DFT results

Formula	Symmetry	System	Method	net spin moment [μB per atom]
V4Co2Ni2Si3Ge	Fmm2	-	r²SCAN	0.17
Zn3Mn	P6_3/mmc	-	AM05	0.79
PtVSi	-	(110) surface slab, thickness ≈ 8 Å, indices referred to the ordered cell	RPBE	0.31
A-Gd2O3	-	(0001) facet, film thickness 17.3 Å	LDA	2.80
MoYSe3	P3m1	-	LDA	0.04
TiZrMoHfO8	P2	-	PBEsol	0.16
CdNi2Br6	C2/m	-	LDA	0.44
Al2NiMn	P4/mmm	(110) facet, film thickness 4.0 Å	PBEsol	0.81